DFT results

According to SevenNet-l3i5 (machine-learned potential), indium substituting for silicon in stannite Cu2HgSiTe4 (1 of 5 replaced) has a substitution energy of -0.6 eV.
At the PET-MAD-S 1.6 (machine-learned potential) level, gold substituting for silver (site 3 of 3) in Ca2Ag4ZnAl3 (P-4m2) (1 of 16 replaced) shows a substitution energy of -1.2 eV.
According to AM05, iodine substituting for chlorine (1-fold site) in potassium hexachloroniobate(IV) (K2NbCl6) (P4/mnc) (1 of 24 replaced) (remark: doubtful: it includes the strain energy of another functional's geometry) has a substitution energy of 1.0 eV.
At the PBEsol level, nitrogen substituting for oxygen (site 5 of 5) in lutetium pyrosilicate (Lu2Si2O7) (P2_1/m) (1 of 28 replaced) shows a substitution energy of 5.5 eV.
At the PET-OMAD-S (machine-learned potential) level, indium substituting for tin (site 1 of 2) in Pd12AgSn3 (P4/mmm) (1 of 6 replaced) shows a substitution energy of 0.3 eV.
At the HSE06 level, bromine substituting for carbon in Nb2AlC MAX phase (1 of 8 replaced) shows a substitution energy of 6.0 eV.
At the r2SCAN level, nickel substituting for titanium in alpha-TiAu (1 of 16 replaced) shows a substitution energy of 1.5 eV.
At the SevenNet-0 (machine-learned potential) level, N substituting for H (1-fold site) in Ca4Rh3H12 (Im-3m) (1 in 24) shows a substitution energy of 1.1 eV.
At the LAK level, antimony substituting for bismuth (site 2 of 3) in Bi2Te (P-3m1) (1 of 24 replaced) (remark: doubtful: it includes the strain energy of another functional's geometry) shows a substitution energy of 0.3 eV.
According to rev-vdW-DF2, thallium substituting for indium (site 1 of 2) in InSnSb (R3m) (1 of 8 replaced) (remark: doubtful: it includes the strain energy of another functional's geometry) has a substitution energy of 0.0 eV.
At the rVV10 level, substitutional selenium in rhombohedral graphite (carbon) (1 of 50 replaced) (remark: doubtful: a reported test of magnetic order or of stability may not show what is said of it) shows a substitution energy of 5.6 eV.
According to PET-OMAD-S (machine-learned potential), Ti substituting for V in Zr2V3Cr (R-3m) (1 in 12) has a substitution energy of 0.2 eV.
According to HSE06, zinc substituting for platinum (4-fold site) in Sr2IrPt3Al4 (C222) (1 of 9 replaced) has a substitution energy of 2.6 eV.
At the r2SCAN level, rhodium substituting for gallium in wurtzite gallium(III) phosphide (P6_3mc) (1 of 18 replaced) shows a substitution energy of 1.8 eV.
According to PBEsol, Ta substituting for Cd in CdSiP2 (I-42d) (1 in 10) has a substitution energy of 2.0 eV.
At the r2SCAN level, mercury substituting for gallium (next to 4 As) in Ga3Al3P4As2 (P-4m2) (1 of 12 replaced) shows a substitution energy of 1.9 eV.
At the LDA level, Sc substituting for Ti in Ti2NbSi2 (P4/mbm) (1 in 12) (remark: doubtful: it includes the strain energy of another functional's geometry) shows a substitution energy of 0.4 eV.
At the LDA level, arsenic substituting for oxygen (site 1 of 6) in Zn2BiVO6 (P-1) (1 of 24 replaced) (remark: doubtful: it includes the strain energy of another functional's geometry) shows a substitution energy of 6.5 eV.
At the rev-vdW-DF2 level, yttrium substituting for lanthanum in LaRhBN (P4/nmm) (1 of 8 replaced) (remark: doubtful: it includes the strain energy of another functional's geometry) shows a substitution energy of -0.2 eV.
At the MACE-MPA-0 (machine-learned potential) level, nitrogen substituting for carbon in YScCS (R3m) (1 of 13 replaced) shows a substitution energy of -2.5 eV.
According to PBEsol, indium substituting for zinc in LaZnNiGe2 (I-4m2) (1 of 5 replaced) has a substitution energy of 0.8 eV.
At the vdW-DF2 level, tin substituting for antimony in BiSbAs2 (R3m) (1 of 7 replaced) shows a substitution energy of -0.1 eV.
At the SOGGA level, molybdenum substituting for tantalum in half-Heusler TaCoSn (F-43m) (1 of 8 replaced) (remark: doubtful: it includes the strain energy of another functional's geometry) shows a substitution energy of 1.5 eV.
According to SevenNet-0 (machine-learned potential), strontium substituting for calcium (site 1 of 2) in Ca4SmB3O10 (Cm) (1 of 8 replaced) has a substitution energy of 0.3 eV.